Compound & Case & Functional & Remark & Isotropic ⁶⁷Zn hyperfine coupling constant [MHz] & Smallest-magnitude principal value of the ⁶⁷Zn hyperfine tensor [MHz] & ⁶⁷Zn HFC tensor principal value of intermediate magnitude [MHz] & ⁶⁷Zn hyperfine tensor eigenvalue of greatest magnitude [MHz] \\
\hline
amorphous InGaZnO$_{4}$ with a low mass density of 4.75 g cm⁻³ & Zn atom (neighbours O at 1.78, 1.79 and 2.34 Å; nearest metal In at 2.96 Å; 2.69 Å from the defect) at an O vacancy (charge +1; the missing O was bonded to 2 In and 1 Zn; nearest metals In at 2.0 Å, In at 2.5 Å, Zn at 2.7 Å, Ga at 3.3 Å and In at 3.6 Å) & HSE06 on r2SCAN geometries & not checked against measurements; a learned potential made the glass; the isotropic part lacks core polarization; this form is never the stable one in HSE06 & -28.7 & -23.2 & -27.6 & -35.4 \\